Calculated properties

According to HISS, the vacancy-H pair (V_O–H_i) in hafnium zirconate (HfZrO4) (Pc, no. 7) (1Hf+2Zr-coordinated O site (mean 2.11 Å), net spin polarization 1 μB in the -2 charge state and 0 μB in the -3 charge state) has a mass-weighted displacement ΔQ between the charge states (-2/-3) of 4.04 amu^½ Å and a largest displacement of an atom between the charge states (-2/-3) of 0.38 Å.
At the HSE06 on r²SCAN geometries level, an O atom (bonded to 1 In and 3 Zn; 3.74 Å from the defect) at an O vacancy (charge +2; the missing O was bonded to 1 In, 1 Ga and 1 Zn; nearest metals Ga at 1.9 Å, Zn at 2.0 Å, In at 2.6 Å, Ga at 3.3 Å and Ga at 3.3 Å) in non-crystalline In–Ga–Zn oxide with [In]:[Ga]:[Zn] = 2:1:2 (remark: such values missed their lab check; a learned potential made the glass; includes a lasting rearrangement of the glass) shows a quadrupole coupling C_Q of ¹⁷O of 2.12 MHz.
At the r²SCAN on HSE06 geometries level, the Al-Al pair (AlSi–AlSi) in zircon-type ZrSiO4 (charge -1, spin 1/2, about Cs symmetry, nucleus: O with 1 Si at 1.63 Å and 2 Zr at 2.13 to 2.32 Å, 2.79 Å from the atom with the most spin, mean of 2 alike) (remark: this charge is never the stable one) shows a net spin on the atom (in its Voronoi cell) of 0.036 electrons.
According to rev-vdW-DF2, an ordered monolayer of the amine C18H39N (R-NH2 → RNH2*, R = octadecyl) on bare (001)-oriented monoclinic ZrO2 surface (2.48 molecules/nm², 2 per cell) (remark: this kind of calculation missed its lab check; such changes were mostly too negative; the surface may rebuild to a lower form; includes a rearrangement of the surface) has a change in work function on coating (the step in the vacuum level, with no band bending) of -1.54 eV.
According to PBEsol, the band of the rock of CH3 bonded to Si (mixed with the antisymmetric Si-C stretch of CH3 bonded to Si; the 2nd highest in wavenumber of 3 such; 2 modes per cell) at the reacting site after the step O-H* + SiMe3(NMe2) → O-SiMe3* + HNMe2 on Si0.5Ge0.5(100) with every dimer's Si capped by OH and its Ge by H, the OH groups on alternate sides of the row (supercell cross-section 1.2 nm²) (remark: not checked against measurements; one random arrangement of the alloy; the product may have lower forms; rough, from few k-points) has an infrared intensity (per cell, summed over both in-plane directions) of 57 km/mol.
According to DD-PBE0 on HSE06 geometries, the B-Ge pair (BAl–GeAl) in wurtzite aluminium nitride (P63mc, no. 186) (charge 0, spin 1/2, about C1 symmetry, nucleus: Al with 4 N at 1.88 to 1.90 Å, 6.12 Å from the atom with the most spin) (remark: this charge is never the stable one; rough, as it's sensitive to the k-mesh; the isotropic part lacks core polarization) has an isotropic ²⁷Al hyperfine coupling a of 38.1 MHz and an axial ²⁷Al hyperfine coupling b (A∥ = a + 2b) of 1.12 MHz.
According to G0W0@ωB97X-D3(BJ)//ωB97X-D3(BJ), gaseous Co(MeCp)2 (name: bis(methylcyclopentadienyl)cobalt) (remark: not checked against measurements) has a binding energy of occupied level 7 (counted from the highest, with levels of like energy grouped) of 8.4 eV, a binding energy of occupied level 8 (counted from the highest, with levels of like energy grouped) of 8.5 eV, a binding energy of occupied level 9 (counted from the highest, with levels of like energy grouped) of 8.6 eV, a binding energy of occupied level 10 (counted from the highest, with levels of like energy grouped) of 8.8 eV, a binding energy of occupied level 11 (counted from the highest, with levels of like energy grouped) of 8.8 eV and a binding energy of occupied level 12 (counted from the highest, with levels of like energy grouped) of 8.9 eV.
At the RPBE//rev-vdW-DF2 level, the bond-breaking step MoCl5* → MoCl4* + Cl* on silicon-precovered molybdenum (110), 10.7 Si nm⁻² (cell cross-section 1.12 nm^2) (remark: an adsorbed state may be short-lived; it may split as it lands; no saddle, as the path falls straight to the products) shows an energy of the proposed path's top above the adsorbed reactant of 0.35 eV.
According to HSE06-D3(BJ)//r²SCAN+rVV10 with a CCSD(T) cluster correction, the reaction Ge-O-H* + AlMe3 → Ge-O-AlMe2* + CH4 (next cycle's ligand exchange; following O-H* + GeCl4 → O-GeCl3* + HCl and then O-GeCl3* + H2O → O-GeCl2(OH)* + HCl and then O-GeCl2(OH)* + H2O → O-GeCl(OH)2* + HCl and then O-GeCl(OH)2* + H2O → O-Ge(OH)3* + HCl; the grafted Ge is bonded to one O of the surface) on (101)-oriented alpha-cristobalite SiO2 with a silanol number of 4.9 OH/nm2 (all single silanols) (slab area 1.63 nm² per cell) (remark: not checked against measurements) has an adsorption energy before reaction (negative if bound) of -1.22 eV, a reaction energy (from the separated reactants to the separated products) of -2.08 eV, a reaction energy (from the separated reactants to the adsorbed products, before desorption) of -2.34 eV and a desorption energy of the gaseous product of 0.26 eV.
According to r²SCAN on HSE06 geometries, the O-vacancy pair (ON–VN) in cubic boron nitride (charge +1, spin 1/2, about Cs symmetry, nucleus: N with 4 B at 1.54 to 1.56 Å, 2.54 Å from the atom with the most spin, mean of 2 alike) (remark: this charge is never the stable one) has a net spin on the atom (in its Voronoi cell) of 0.033 electrons.
At the r²SCAN+rVV10 level, the ligand transfer F* + NbCl5 → Cl* + NbFCl4, which hands Cl to a top La atom (originally bonded to 9 F) on (0001) LaF3 (1.33 nm^2 surface supercell) shows a Cl-La distance at the transition state (a bond that the reaction forms) of 2.76 Å, a Nb-F distance at the transition state (a bond that the reaction forms) of 2.02 Å, a Nb-Cl distance at the transition state (a bond that the reaction breaks) of 3.37 Å, a F-La distance at the transition state (a bond that the reaction breaks, shorter of two) of 2.52 Å, a F-La distance at the transition state (a bond that the reaction breaks, longer of two) of 2.55 Å and a lower bound on the transition state's imaginary frequency of 47 cm-1.
At the HSE06 + transition-state theory with a kT/h prefactor level, silicon dangling bond with two Si neighbors and one O neighbor, near the interface between Si(001) and HfSiO4 (0.7 Å into the Si from interface 1, the upper (001) face of Si against HfSiO4, total charge 0, reaction: Si-H + H′2 → Si-H′ + HH′) (remark: one path at one site in one model; this method missed its lab check) shows a log10 of the zero-point-corrected forward rate per second (at 125 °C) of -13.0 and a log10 of the zero-point-corrected forward rate per second (at 400 °C) of -2.2.